First-principles data

At the PBE0 level, an Ir_Mg center in B4 MgSe (x_Ir = 4.17%) shows a theoretical widest gap near the Fermi level of 2.977 eV, a theoretical gap between filled and empty levels of 2.977 eV, a net spin moment of the cell of 3 μB and a largest spin moment on one atom of 1.923 μB. Experiment gives undoped MgSe (zinc blende, F-43m) a band gap of 4.05 eV (300 K).

According to SOGGA, the (100) surface plane of Mn-Fe-Ni compound MnFe2Ni3 (C2/m, monoclinic) (film 7.4 angstroms in thickness) has a work function of 4.1 eV.

At the DFT (PBEsol) level, a V_Sc^{0} center in Sc-Co-Al compound Sc2CoAl3 (P6_3/mmc, hexagonal) (supercell of 36 atoms) shows a density of states within about 0.4 eV of the Fermi level of 0.722 states/eV per atom.

At the SevenNet-0 (machine-learned potential) level, a neutral In-on-Pt antisite (site 1 of 3) in Pt5In2 (Cccm) (28-atom cell, Pt-rich) shows a defect formation energy of 0.9 eV.